1. bare monoclinic HfO2(-111), ordered monolayer of the thiol C6H6S (R-SH → RS* + H*, R = phenyl, H* on a surface anion): optB88-vdW on rev-vdW-DF2 geometries (remark: this kind of calculation missed its lab check; at one density or more, protons moved, so the layer isn't quite the equation's product) coverage Γ with the lowest energy per adsorbed molecule (2.29 or 4.58) 2.29 molecules/nm²
2. clean (111) facet of Cu2O, ordered monolayer of the carboxylic acid C13H23F3O2 (R-COOH → RCOO* + H*, R = 12,12,12-trifluorododecyl, H* on a surface anion): rev-vdW-DF2 (remark: this kind of calculation missed its lab check; a non-stoichiometric surface may be more stable; at one density or more, protons moved, so the layer isn't quite the equation's product; at one density or more, includes a rearrangement of the surface) coverage Γ with the lowest energy per adsorbed molecule (2.15 or 3.23) 3.23 molecules/nm²
3. clean α-Al2O3(0001) surface, ordered monolayer of the thiol C11H25NS (R-SH → RS* + H*, R = 11-aminoundecyl, H* on a surface anion): rev-vdW-DF2 (remark: this kind of calculation missed its lab check) surface coverage that minimizes the energy per molecule (out of 2.56, 3.41 and 5.11) 3.41 molecules/nm²
4. bare Cu(111) substrate, ordered monolayer of the thiol C12H10S (R-SH → RS* + ½ H2, R = biphenyl-4-yl): optB88-vdW on rev-vdW-DF2 geometries (remark: this kind of calculation missed its lab check; without the metal adatoms that real thiolates bind) surface coverage that minimizes the energy per molecule (out of 3.64, 4.55 and 5.21) 3.64 molecules/nm²
5. adsorbate-free anatase TiO2(101), ordered monolayer of the phosphonic acid C8H19O3P (R-PO(OH)2 → RPO3H* + H*, R = octyl, H* on a surface anion): optB88-vdW on rev-vdW-DF2 geometries (remark: this kind of calculation missed its lab check; at one density or more, protons moved, so the layer isn't quite the equation's product) surface coverage that minimizes the energy per molecule (out of 2.58, 3.45 and 5.17) 2.58 molecules/nm²
6. bare W(110), ordered monolayer of the phosphonic acid C4H11O3P (R-PO(OH)2 → RPO3* + H2, R = butyl): r2SCAN+rVV10 on rev-vdW-DF2 geometries (remark: this kind of calculation missed its lab check) surface coverage that minimizes the energy per molecule (out of 3.54, 4.04 and 4.72) 4.72 molecules/nm²
7. clean (100) facet of TiN, ordered monolayer of the phosphonic acid C8H19O3P (R-PO(OH)2 → RPO3* + H2, R = octyl): rev-vdW-DF2 (remark: this kind of calculation missed its lab check) surface coverage that minimizes the energy per molecule (out of 3.2, 3.74 and 4.48) 3.20 molecules/nm²
8. bare Ru(0001) substrate, ordered monolayer of the alcohol C18H38O (R-OH → RO* + ½ H2, R = octadecyl): rev-vdW-DF2 (remark: this kind of calculation missed its lab check) surface coverage that minimizes the energy per molecule (out of 3.97, 4.54 and 5.29) 3.97 molecules/nm²